DFT results

Calculations on He migration by the interstitial mechanism in RhSi (space group Pnma) (on the way He takes a site of Si and pushes that atom out, at the highest saddle for diffusion along [010], He next to 4 Si and 5 Rh, host Si displaced off the lattice sites) with r2SCAN yield a nearest He–Si separation of 2.15 Å, a nearest He–Rh separation of 2.18 Å, a distance from He to the nearest ideal Si lattice site (vacant) of 1.37 Å and a He jump distance of 1.59 Å.